DFT results

Crystal & System & Theory & Remark & Result \\
\hline
the reaction HI* → H* + I* on Rh(111) precovered with 11.9 F per nm² & 1.01 nm² cell & rev-vdW-DF2 & this method missed its lab check on clean surfaces' barriers; an adsorbed state may be short-lived; no saddle, as the path falls straight to the products & E$_{max}$(proposed path) − E(adsorbed reactant) 0.07 eV \\
the reaction Al(CH3CH(CH2)CH3)3I* → Al(CH3CH(CH2)CH3)3* + I* on Al/Cu-terminated θ-CuAl2(101) & - & optB88-vdW//rev-vdW-DF2 & the same calculation in rev-vdW-DF2 missed its lab check; no saddle was found on the path & E$_{max}$(proposed path) − E(adsorbed reactant) 0.12 eV \\
*Ir(CH$_{2}$CHCH$_{2}$)$_{3}$ → *Ir(CH$_{2}$CHCH$_{2}$)$_{2}$(CH$_{2}$CHCH) + *H on Ir(111) predosed with oxygen to 5.0 atoms nm⁻² & 1.61 nm² surface supercell & RPBE//rev-vdW-DF2 & the barrier may be far too high, as the top wasn't joined to the reactant; the barrier may be too low, as DFT didn't follow the whole path; no saddle, as the path falls straight to the products; the reactant is unbound in this method, so this means little & E$_{max}$(proposed path) − E(adsorbed reactant) 1.12 eV \\
Al(C$_{2}$H$_{5}$)$_{2}$Cl* → Al(C$_{2}$H$_{5}$)Cl* + C$_{2}$H$_{5}$* step on Al-terminated D0₂₃ ZrAl$_{3}$(110) & - & optB88-vdW//rev-vdW-DF2 & the same calculation in rev-vdW-DF2 missed its lab check; no saddle was found on the path & E$_{max}$(proposed path) − E(adsorbed reactant) 0.01 eV; highest energy on the proposed pathway, relative to the vapour-phase reactant -1.61 eV \\
reaction Mo((CH3)3CN)2Cl2* → Mo((CH3)3CN)2Cl* + Cl* on Mo(110) precovered with 9.1 NH per nm² & 1.75 nm² surface supercell & r²SCAN+rVV10//rev-vdW-DF2 & the same calculation in rev-vdW-DF2 missed its lab check on clean surfaces' barriers; the layer rearranges into a higher form than its reference, and a lower one may exist; the layer has a lower arrangement that the search missed; the barrier may be far too high, as the path may not begin at the reactant's lowest pose; no saddle was found on the path & E$_{max}$(proposed path) − E(adsorbed reactant) 0.44 eV \\
splitting of Al(CH$_{2}$CHCH$_{2}$)(CH$_{3}$)$_{2}$* into Al(CH$_{3}$)$_{2}$* and CH$_{2}$CHCH$_{2}$* on the NiAl(100) surface with aluminum as the outermost layer & - & rev-vdW-DF2 & this method missed its lab check; no saddle was found on the path; further bonds break past the saddle & E$_{max}$(proposed path) − E(adsorbed reactant) 0.15 eV; highest energy on the proposed pathway, relative to the vapour-phase reactant -2.51 eV \\
the reaction MoO2Br* → MoO2* + Br* on Si-terminated Mo5Si3(110) & - & RPBE//rev-vdW-DF2 & no saddle, and the path may rise further & E$_{max}$(proposed path) − E(adsorbed reactant) 0.04 eV \\
SiH$_{3}$N(CH$_{3}$)$_{2}$* → SiH$_{2}$N(CH$_{3}$)$_{2}$* + H* on the Si-terminated CoSi$_{2}$(111) surface with 6.3 CH$_{2}$CHCH$_{2}$/nm² preadsorbed & 1.12 nm² surface supercell & rev-vdW-DF2 & this method missed its lab check on clean surfaces' barriers; the surface itself rearranges; the search may have missed a lower arrangement of the layer; no saddle, and the path may rise further & E$_{max}$(proposed path) − E(adsorbed reactant) 1.81 eV; highest energy on the proposed pathway, relative to the vapour-phase reactant 1.41 eV \\
Pt(111)-mediated fragmentation of Zn(C$_{2}$H$_{5}$)* into Zn* and C$_{2}$H$_{5}$* & - & rev-vdW-DF2 & this method missed its lab check; no saddle, as the path falls straight to the products & E$_{max}$(proposed path) − E(adsorbed reactant) 0.14 eV \\
Cl transfer from adsorbed SiCl$_{3}$N(CH$_{3}$)$_{2}$ to the Mo/Si-terminated tetragonal MoSi$_{2}$(110) surface to give SiCl$_{2}$N(CH$_{3}$)$_{2}$* and Cl* & - & optB88-vdW//rev-vdW-DF2 & the same calculation in rev-vdW-DF2 missed its lab check; no saddle was found on the path & E$_{max}$(proposed path) − E(adsorbed reactant) 0.00 eV; highest energy on the proposed pathway, relative to the vapour-phase reactant -1.74 eV \\